r2SCAN+rVV10 gives amorphous Ge30Ga25Sn25W20 oxide (remark: a learned potential made the glass) a Born effective charge averaged over Ga atoms of 3.08 e, a Born effective charge averaged over Ge atoms of 3.48 e, a Born effective charge averaged over O atoms of -1.86 e, a Born effective charge averaged over Sn atoms of 4.06 e and a Born effective charge averaged over W atoms of 5.12 e.
r2SCAN+rVV10 predicts that a-B2O3-SiO2-P2O5 (31.1 mol% B2O3 and 20.5 mol% P2O5, balance SiO2) (remark: a learned potential made the glass) has a mass per unit volume of 2.210 g/cm³, a modulus of elasticity of 44.522 GPa, a mean cation coordination number of 3.665, a bond length (mean) of 1.512 Å and an energy of formation from the elements of -2.574 eV atom⁻¹.
r2SCAN+rVV10 gives Ge39P12S22Se27 glass (remark: a learned potential made the glass) a specific heat capacity in the harmonic approximation at 500 K of 0.400 J g⁻¹ K⁻¹ and a specific heat capacity in the harmonic approximation at 600 K of 0.404 J g⁻¹ K⁻¹.
r²SCAN predicts that Co69Fe17Ta14 glass (remark: a learned potential made the glass) has a mass per unit volume of 10.420 g/cm³, an average coordination number of 12.685, a bond length (mean) of 2.587 Å and an energy of formation from the elements of 0.058 eV atom⁻¹.